Compound  Symmetry  Theory  Remark  Mixing energy relative to Cu2HgSiSe2Te2 and Ag2HgSiSe2Te2 in the Aem2 structure [meV per atom]
Ag1 Cu3 Hg2 Se4 Si2 Te4  C2  HSE06  doubtful: it includes the strain energy of another functional's geometry  12.17